DFT results

NaH (Fm-3m), (001) surface, 11.9 Å film by PBEsol -> EA 0.86 eV
SrCoSeO6 (P312), (11-20) surface, 7.3 Å film by PBEsol -> EA 6.17 eV
PdSeICl (P-1), 2D form, 2 layers by HSEsol (remark: doubtful: the cells may differ in a second way, such as a distortion that only some of them made, so their differences needn't come from the stated change) -> EA 4.62 eV
HgS(100) surface (Pmmn), 8.4 Å film by PBEsol -> EA 4.86 eV
Ra2LaOsO6 (Fm-3m), (110) surface, 6.1 Å film by HSE06 (remark: not the ground state) -> EA 2.28 eV
CaZnSn(110) surface (F-43m), 9.3 Å film by r2SCAN -> EA 3.55 eV
Y2NBi (P4/nmm), (100) surface, 9.0 Å film by r²SCAN+rVV10 -> EA 2.91 eV
Hg2SSe (I-42d), (110) surface, 10.6 Å film by TASK -> EA 4.56 eV
Cs5HF4(110) surface (I4/m), 6.7 Å film by optPBE-vdW -> EA 1.47 eV
CdGePAs(010) surface (Cc), 12.4 Å film by HSEsol -> EA 4.24 eV
VOF3, neutral O vacancy (Vac_{O}) in a sheet, 40-atom cell by r2SCAN (remark: doubtful) -> EA 6.69 eV
NaMgSb(101) surface (P4/nmm), 11.8 Å film by r2SCAN -> EA 3.95 eV
HgZn4S4Se(100) surface (Imm2), 7.8 Å film by HSE06 -> EA 3.78 eV
Li2MgTiO4(100) surface (I-4m2), 10.1 Å film by PBEsol -> EA 3.73 eV
Pb4SnS3Se2(010) surface (Cm), 8.4 Å film by BEEF-vdW -> EA 3.55 eV
CsAuTe(001) surface (Pmma), 14.5 Å film by EV93 -> EA 1.43 eV
MgAg2SiSSe3 (Cm), (010) surface, 16.2 Å film by r2SCAN -> EA 4.19 eV
CsReCl6(11-20) surface (R-3), 4.7 Å film by HSE12s (remark: doubtful: this k-mesh is coarse for a metal) -> EA 6.16 eV
InGaSb2(110) surface (Pmc21), 11.6 Å film by MS2 -> EA 3.97 eV
InBr3 (C2/m), sheet, 3 layers by HSE06+D3 -> EA 4.14 eV
Cu2SnCl6 (R3), 2D form, 2 layers by HISS (remark: doubtful) -> EA 4.51 eV
La2NiTiO6(010) surface (P21/c), 11.1 Å film by WC -> EA 4.09 eV
SnGeSi(010) surface (Imma), 4.2 Å film, hydrogen-capped by LDA -> EA 3.59 eV
Cs4TeHI(100) surface (I4mm), 11.3 Å film by PBEsol -> EA 1.19 eV